First-principles data

LaAuSb2 (P4/nmm), r2SCAN structure by r²SCAN+SOC + Boltzmann transport with a constant mean free path (remark: the same calculation in r2SCAN missed its lab check; without dispersion, so weakly bound layers or chains may lie too far apart; the mean Hall coefficient's sign depends on the scattering that is assumed; so anisotropic that a polycrystal's value can lie far from the mean) => apparent carrier density 1/(e·abs(⟨RH⟩)) at 295 K 2.18 ×10²² cm⁻³, Hall mobility per nm of mean free path at 295 K 1.08 cm2/V·s
body-centered cubic elemental potassium, geometry optimized at the r²SCAN level by PBEsol + Boltzmann transport with a constant mean free path (remark: the same calculation in r2SCAN missed its lab check) => apparent carrier density 1/(e·abs(⟨RH⟩)) at 295 K 1.31 ×10²² cm⁻³, Hall mobility per nm of mean free path at 295 K 2.09 cm2/V·s
Pt3Bi2S2 (I213), r2SCAN structure by PBEsol + Boltzmann transport with a constant mean free path (remark: the same calculation in r2SCAN missed its lab check) => apparent carrier density 1/(e·abs(⟨RH⟩)) at 295 K 3.12 ×10²² cm⁻³, Hall mobility per nm of mean free path at 295 K 0.550 cm2/V·s
TaPd (P4/nmm, no. 129), geometry optimized at the r²SCAN level by HSE06 + Boltzmann transport with a constant mean free path (remark: the same calculation in r2SCAN missed its lab check; so anisotropic that a polycrystal's value can lie far from the mean) => apparent carrier density 1/(e·abs(⟨RH⟩)) at 295 K 6.30 ×10²² cm⁻³, Hall mobility per nm of mean free path at 295 K 0.763 cm2/V·s
CaCu5-type SrCu5, geometry optimized at the r²SCAN level by LAK + Boltzmann transport with a constant mean free path (remark: the same calculation in r2SCAN missed its lab check) => apparent carrier density 1/(e·abs(⟨RH⟩)) at 295 K 5.35 ×10²² cm⁻³, Hall mobility per nm of mean free path at 295 K 1.10 cm2/V·s
Pt5AlP (P4/mmm), r2SCAN structure by HSE06 + Boltzmann transport with a constant mean free path (remark: the same calculation in r2SCAN missed its lab check) => apparent carrier density 1/(e·abs(⟨RH⟩)) at 295 K 2.99 ×10²² cm⁻³, Hall mobility per nm of mean free path at 295 K 0.449 cm2/V·s
BaZnPb (P63/mmc, no. 194), geometry optimized at the r²SCAN level by r²SCAN + Boltzmann transport with a constant mean free path (remark: this method missed its lab check; so anisotropic that a polycrystal's value can lie far from the mean) => apparent carrier density 1/(e·abs(⟨RH⟩)) at 295 K 0.113 ×10²² cm⁻³, Hall mobility per nm of mean free path at 295 K 4.43 cm2/V·s
cubic Laves phase SrAl2, geometry optimized at the r²SCAN level by r²SCAN + Boltzmann transport with a constant mean free path (remark: this method missed its lab check) => apparent carrier density 1/(e·abs(⟨RH⟩)) at 295 K 1.55 ×10²² cm⁻³, Hall mobility per nm of mean free path at 295 K 3.03 cm2/V·s
L12 Pt3Al, geometry optimized at the r²SCAN level by r²SCAN+SOC + Boltzmann transport with a constant mean free path (remark: the same calculation in r2SCAN missed its lab check; the lattice has imaginary phonons at 295 K in one or more functionals) => apparent carrier density 1/(e·abs(⟨RH⟩)) at 295 K 2.87 ×10²² cm⁻³, Hall mobility per nm of mean free path at 295 K 1.88 cm2/V·s
Y3WB7 (Cmcm, no. 63), r2SCAN-optimized geometry with lattice parameters a < c < b by r²SCAN + Boltzmann transport with a constant mean free path (remark: this method missed its lab check; the bands' parts of the mean Hall coefficient nearly cancel, so unequal scattering could change even its sign) => apparent carrier density 1/(e·abs(⟨RH⟩)) at 295 K 0.228 ×10²² cm⁻³, Hall mobility per nm of mean free path at 295 K 3.98 cm2/V·s
Al6Re (Cmcm, no. 63), r²SCAN meta-GGA geometry, axes labelled c, a, b from longest to shortest by HSE06 + Boltzmann transport with a constant mean free path (remark: the same calculation in r2SCAN missed its lab check; the mean Hall coefficient's sign depends on the scattering that is assumed; so anisotropic that a polycrystal's value can lie far from the mean) => apparent carrier density 1/(e·abs(⟨RH⟩)) at 295 K 3.86 ×10²² cm⁻³, Hall mobility per nm of mean free path at 295 K 0.541 cm2/V·s
Mo3Sb7 (Im-3m), r2SCAN structure by r²SCAN + Boltzmann transport with a constant mean free path (remark: this method missed its lab check; the bands' parts of the mean Hall coefficient nearly cancel, so unequal scattering could change even its sign) => apparent carrier density 1/(e·abs(⟨RH⟩)) at 295 K 5.27 ×10²² cm⁻³, Hall mobility per nm of mean free path at 295 K 0.522 cm2/V·s